1. AlH2(iPr-amd) adsorbed on Al-terminated Ni2Al3(10-11), iPr-amd: N,N'-diisopropylacetamidinate: r2SCAN+rVV10//rev-vdW-DF2 (remark: the same calculation in rev-vdW-DF2 missed its lab check) adsorption energy, with more negative values meaning stronger binding -2.31 eV, reaction energy to form it from solid aluminum and gaseous CH4, NH3 and H2 4.86 eV
2. Ta(NtBu)(NEt2)3 adsorbed on Si(111), with one Cl on each top Si atom, coverage 0.65 per nm², intact: rev-vdW-DF2//r2SCAN+rVV10 (remark: not checked against measurements; the gap nearly closes, so it's sensitive to the cell and method) E_ad (negative values indicate attraction to the surface) -0.72 eV